Computed values

Calculations on Ge on Y's site next to Zr on Y's site in cubic Y2O3 [Ia-3] (charge +1, spin 1/2, on the Y site with 6 O at a mean 2.28 Å and the Y site with 6 O at a mean 2.28 Å, about C1 symmetry, nucleus: Ge with 3 O at 1.84 to 1.90 Å, part of the defect and with the most spin) with DD-PBE0 on HSE06 geometries (remark: this charge is never the stable one; the isotropic part lacks core polarization) yield an a_iso(⁷³Ge) of -859 MHz and an anisotropic ⁷³Ge hyperfine coupling constant b (A∥ = a + 2b) of -16.3 MHz.